CoMnNi2 (space group C2/m, No. 12) by SevenNet-l3i5 (machine-learned potential) => bulk modulus B_0 162 GPa
AlCu2InO4 (space group P-3m1, No. 164) by SevenNet-0 (machine-learned potential) => bulk modulus B_0 139 GPa